With HSE06-D3(BJ)//r2SCAN+rVV10, we obtain for the ligand transfer F* + B(NMe2)3 → NMe2* + BF(NMe2)2, which hands NMe2 to a top Li atom (originally bonded to 5 F) on (100) LiF (1.18 nm² supercell) (remark: not checked against measurements; a surface atom is also pulled from its site; the product has a lower form) a reaction energy from the separated reactants to the separated products of 2.99 eV and a desorption energy of the gaseous reaction product of 0.99 eV. Calculations on an O atom (neighbours Zn at 2.03 Å (which has 5 O), In at 2.11 Å (5 O), In at 2.16 Å (6 O), In at 2.28 Å (7 O)) in amorphous oxide with a metal composition of In:Ga:Zn = 10:1:1 (undefected host, quenched structure no. 6, broadening width 1 eV, energies corrected to reproduce the experimental peak in ZnO) with LAK with a full core hole on r2SCAN geometries (remark: such values missed their lab check; a learned potential made the glass) yield an O K-edge XANES onset energy at σ = 0.25 Mb of 531.33 eV, an O K-edge XAS centroid (528–548 eV) of 538.62 eV, an O K-edge XANES peak energy (peak 1 of 3) of 533.8 eV, an O K-edge absorption peak energy (2nd of 3 peaks) of 538.3 eV and a photon energy at the 3rd of 3 O K-edge absorption maxima of 545.6 eV. Calculations on Re at the coincidence interface of Cu(111) with Ta-terminated WC-type TaN(0001) (one solute atom per 0.66 nm², matched at 4:3 surface cells, rotated by 30°, TaN strained by -0.6% and -0.6%) with DFT-PBEsol (remark: the same calculation in r2SCAN missed its lab check; an idealized interface, with no sites tried inside the TaN; the conductor would break within itself first) yield a Rice-Wang embrittlement energy per solute atom, signed negative for embrittlers and positive for cohesion enhancers, solute ending up on the Cu fracture surface of 1.37 eV. Calculations on vacancy-mediated vanadium diffusion in hexagonal tungsten carbide (P-6m2) (replacing tungsten, with a tungsten-site vacancy as its partner) with PBEsol on r2SCAN geometries (remark: the same calculation in r2SCAN missed its lab check) yield an activation energy of diffusion at a fixed vacancy concentration of 3.67 eV. Calculations on a substitutional F impurity at the O site complexed with an O vacancy defect in α-quartz silica (total spin moment of 0 μB in the +1 charge state and 1 μB in the 0 charge state) with DFT-HSE06 yield a (0/+) thermodynamic transition level above the valence band edge of 5.02 eV and a (0/+) thermodynamic transition level below the conduction band edge of 2.80 eV. With DFT-PBEsol, we obtain for the band of the antisymmetric N-C stretch of CH3 bonded to N (mixed with the rock of CH3 bonded to N; the higher in wavenumber of 2 such; one mode per cell) at the reacting site before the step SiMe3* → SiMe2* + Me* (earlier: SiMe3(NMe2) dissociates at its bond to NMe2) on bare Al(111) (1.1 nm² cell) (remark: not checked against measurements) an integrated IR absorption intensity per cell, polarised along the surface normal of 0.0 km/mol. Calculations on a substitutional Be impurity at the Ga site complexed with a substitutional Si impurity at the Ga site in hexagonal gallium nitride (defect charge 0, Cs point symmetry) with DFT-r2SCAN yield a mean Si–N distance (defect Si to 4 N neighbours) of 1.783 angstrom, a mean Be–N distance (defect Be to 3 N neighbours) of 1.791 angstrom and a net μ_spin of 0 μB. With PBEsol (partly with r2SCAN force constants) + T-matrix and Boltzmann transport, we obtain for a substitutional Sn impurity at the Zn site in rhombohedral indium gallium zinc oxide (R3m) (ordered model, q = +2, n_def = 1×10²⁰ cm⁻³, without phonon-carrier scattering) (remark: the same calculation in r2SCAN missed its lab check on dopants that give free carriers; the defect's scattering is probably a little low; the real, disordered material conducts heat much less well) a phonon thermal conductivity parallel to the c-axis at room temperature of 15.3 W/(m·K). Calculations on a Si dangling bond backed by two O and one Si near the SiO2/Si(110) interface (1.4 Å into the amorphous SiO2 from interface 1, total charge 0, reaction: Si• + NH3 → Si-NH2 + H) with DFT-r2SCAN (remark: one path at one site in one model; the bonds that change differ from those named; the released atom ends up bonded, not free; only one step of a longer route, starting from an intermediate; not checked against measurements) yield a ΔETS vs. DB⁰ + NH3(g) of 0.28 eV. Calculations on O_i near SiO2/4H-SiC on the polar (0001) and (0001̄) faces (model 3) (5.6 Å into the 4H-SiC from interface 1, the Si face, (0001), of 4H-SiC against SiO2, bonded to 1 C + 2 Si at charge +2, bonded to 4 Si at charge -2, Fermi level at the VBM of 4H-SiC, against O2 molecules) with DFT-HSE06 (remark: one site in one model; a charge may be bound only by the small cell; not checked against measurements) yield a ΔEf, charge state -1 of 4.53 eV. Calculations on the intermediate of the aqueous H3PO4 reaction breaking the Si-N linkage in the SiN_x cluster model Si(OH)3-NHSiH3 (4 further explicit waters, etchant at 1 mol/L, associative path; at this point: adduct) with ωB97M-V/SMD//B3LYP-D4 yield a Si-N Wiberg bond order (bond to the leaving group) of 0.41, an IAO charge on the central Si atom of 1.86 e and an intrinsic atomic orbital (IAO) charge of the departing nitrogen of -0.93 e. Calculations on a surface Hf atom (bonded to 6 O, and to O of the adsorbate; 1.3 Å below the adsorbate-free surface's top heavy atom) beside intact adsorbed EtCOOH on clean (-111) face of HfO2 in the monoclinic phase (adsorbate coverage of 0.76 per nm²) with PBEsol ΔSCF on r2SCAN+rVV10 geometries (remark: its lab check passed, but had no case like this; its calibration, in a metal, may not carry over; at best metastable, as a reacted form is lower; a bond of the surface opens; less sure for a transition metal in a compound) yield an EB(Hf 4f7/2) (adsorbate-free surface E_vac = 0, calibrated to one experimental line) of 21.32 eV. Calculations on an O atom (bonded to 1 P at 1.64 Å and 1 Ge at 1.75 Å with an angle of 120°; bonded to the added P; 5.2 Å into the amorphous GeO2 from the interface) at a Ge dangling bond (backed by three O) with P in place of the Ge (charge 0; 5.1 Å into the amorphous GeO2 from the interface) in a stack of model of the nitrided Ge(001)–GeO2 interface with r2SCAN ΔSCF on HSE06 geometries (remark: atoms' shifts narrowly missed their lab check; one small model of the interface) yield a ΔEB(O 1s) relative to the same atom in the defect-free system of 0.29 eV. With r2SCAN + T-matrix and Boltzmann transport, we obtain for a substitutional Cu impurity at the B site in zincblende boron phosphide (F-43m) (q = -2, n_def = 1 × 10²⁰ cm⁻³, no scattering by free carriers) (remark: this method missed its lab check on dopants that give free carriers) a mode-averaged phonon-defect scattering rate at ν = 1.5 THz of 0.16 ns⁻¹, a mode-averaged phonon-defect scattering rate at ν = 2 THz of 0.60 ns⁻¹, a mode-averaged phonon-defect scattering rate at ν = 3 THz of 5.6 ns⁻¹, a mode-averaged phonon-defect scattering rate at ν = 4 THz of 83 ns⁻¹, a mode-averaged phonon-defect scattering rate at ν = 6 THz of 100 ns⁻¹ and a mode-averaged phonon-defect scattering rate at ν = 8 THz of 110 ns⁻¹. Calculations on a substitutional Cd impurity at the Si site in zincblende SiGe (an ordered alloy, charge -1, spin 1/2, about Cs symmetry, nucleus: Cd with 4 Ge at 2.51 to 2.63 Å, part of the defect, 2.63 Å from the atom with the most spin) with DFT-HSE06 (remark: sensitive to the k-mesh; the isotropic part lacks core polarization) yield an A_iso(¹¹¹Cd) of 116 MHz and a ¹¹¹Cd dipolar hyperfine constant A_dip (A∥ = A_iso + 2A_dip) of -60.1 MHz. With HSE06 + one-dimensional multiphonon theory, we obtain for a substitutional Cr impurity at the Ga site in CuAu-I ordered InGaAs2 (P-4m2) (total spin moment of 3 μB in the 0 charge state and 4 μB in the -1 charge state) (remark: other routes probably dominate; such values missed their lab check badly, and real capture can be far faster) a direct NMP electron capture cross section, 300 K, charge state 0 of 1.8e-22 cm², a direct NMP electron capture cross section, 150 K, charge state 0 of 2.1e-22 cm², a direct NMP electron capture cross section, 450 K, charge state 0 of 1.5e-22 cm², a direct multiphonon electron capture coefficient at room temperature for the defect in charge state 0 of 1.1e-14 cm³/s and an activation energy of the electron capture cross-section near 300 K, charge state 0 of -0.01 eV.